{"formula": "CoNi3Mn4", "sg": "Im-3m", "xc": "HSE06", "density of states within about 0.4 eV of the Fermi level [states/eV per atom]": 0.184, "spin polarisation near the Fermi level [%]": 13.04, "highest zone-centre vibration of the computed cell [cm⁻¹]": 289.1, "largest spin moment on one atom [μB]": 3.874, "energy of mixing from NiMn and CoMn in the Pm-3m structure [meV/atom]": -45.89}
{"formula": "Be2Ru", "sg": "P63/mmc", "xc": "LDA", "density of states within about 0.4 eV of the Fermi level [states/eV per atom]": 0.603}
{"formula": "Ti6Mn3TlIn2", "sg": "Cmmm", "xc": "HISS+SOC", "density of states within about 0.4 eV of the Fermi level [states/eV per atom]": 0.319}
{"formula": "Ru4Ni2AlGa5", "sg": "I4mm", "xc": "PBEsol", "density of states within about 0.4 eV of the Fermi level [states/eV per atom]": 0.584, "shear modulus (Hill average) [GPa]": 94.58, "Young's modulus (Hill average) [GPa]": 246.0, "highest zone-centre vibration of the computed cell [cm⁻¹]": 323.9, "energy of mixing from Ru2NiAl3 and Ru2NiGa3 in the P4/mmm structure [meV/atom]": -0.259, "Poisson's ratio (Hill average)": 0.301}
{"formula": "Ba2NbSnO6", "sg": "Fm-3m", "xc": "TPSS", "density of states within about 0.4 eV of the Fermi level [states/eV per atom]": 0.196}
{"formula": "Ti4MoWAl6", "sg": "C2/m", "xc": "r2SCAN+SOC", "density of states within about 0.4 eV of the Fermi level [states/eV per atom]": 0.586}
{"formula": "ScRuCo2C", "sg": "P4/mmm", "xc": "PBEsol+SOC", "density of states within about 0.4 eV of the Fermi level [states/eV per atom]": 0.581, "largest spin moment on one atom [μB]": 0.530, "largest orbital moment on one atom, in size [μB]": 0.008}
{"formula": "Mo6SnGe", "sg": "Pm-3", "xc": "r2SCAN", "density of states within about 0.4 eV of the Fermi level [states/eV per atom]": 0.501, "shear modulus (Hill average) [GPa]": 117.8, "Young's modulus (Hill average) [GPa]": 303.5, "highest zone-centre vibration of the computed cell [cm⁻¹]": 251.5, "energy of mixing from Mo3Ge and Mo3Sn in the Pm-3n structure [meV/atom]": 18.62, "Poisson's ratio (Hill average)": 0.289}
{"formula": "Ti8NbVCo2", "sg": "I4/mmm", "case": "+3% biaxial strain in the (001) plane, other dimensions held", "xc": "PBEsol", "density of states within about 0.4 eV of the Fermi level [states/eV per atom]": 1.661, "energy relative to the unstrained cell [meV/atom]": 25.16, "mean in-plane stress, positive in tension [GPa]": 8.394}
{"formula": "Sc4SnSiO4", "sg": "Cmmm", "xc": "optPBE-vdW", "density of states within about 0.4 eV of the Fermi level [states/eV per atom]": 0.218}
{"formula": "La2ZnCd3", "sg": "P-6m2", "xc": "PBEsol", "density of states within about 0.4 eV of the Fermi level [states/eV per atom]": 0.721, "shear modulus (Hill average) [GPa]": 29.10, "Young's modulus (Hill average) [GPa]": 74.04, "highest zone-centre vibration of the computed cell [cm⁻¹]": 149.1, "energy of mixing from LaCd2 and LaZn2 in the P6/mmm structure [meV/atom]": 20.55, "Poisson's ratio (Hill average)": 0.272}
{"formula": "SrMg5Pd2", "sg": "Immm", "xc": "optB88-vdW", "density of states within about 0.4 eV of the Fermi level [states/eV per atom]": 0.482}
{"formula": "Pt4Pd6LiAu", "sg": "I4/mmm", "xc": "WC", "density of states within about 0.4 eV of the Fermi level [states/eV per atom]": 1.274}
{"formula": "Ta2NbSnS8", "sg": "Pmm2", "case": "on the lattice of Ta2NbVS8", "xc": "HSE06+D3(BJ)", "density of states within about 0.4 eV of the Fermi level [states/eV per atom]": 0.375}
{"formula": "WN", "sg": "P6_3mc", "xc": "optB86b-vdW", "density of states within about 0.4 eV of the Fermi level [states/eV per atom]": 0.401}
{"formula": "NiAuSn4", "sg": "P4/mmm", "xc": "AM05", "density of states within about 0.4 eV of the Fermi level [states/eV per atom]": 0.476}